When the reaction C2H5O* + H2O → EtOH + OH* at a full inhibitor layer of ethanol (bound by EtOH + OH* → C2H5O* + H2O; 3.4 per nm²) on amorphous SiO<sub>2</sub> with 4.1 OH/nm² (simulation cell cross-section 1.45 nm²) is calculated with rev-vdW-DF2//r²SCAN+rVV10 (remark: r2SCAN+rVV10 missed its lab check on layers' densities and losses; a lower path may exist; one patch of a glass that a learned potential made; the slab has a lower form), the surface reaction barrier starting from the adsorbed state is 1.51 eV and the transition-state level, with the zero of energy at the separated reactants is 0.96 eV.
We ran optB88-vdW//r²SCAN+rVV10 on the reaction SiH3Me → SiH2Me* + H* (opening one of the surface's Si-Si bonds; SiH3Me = methylsilane) on Si(100)-2×1:Cl, with a single Cl on every dimer atom (simulation cell cross-section 1.18 nm²) (remark: r2SCAN+rVV10 missed its lab check on barriers; a higher saddle may lie on the way) and found that its surface reaction barrier starting from the adsorbed state is 2.15 eV and its transition-state level, with the zero of energy at the separated reactants is 1.88 eV.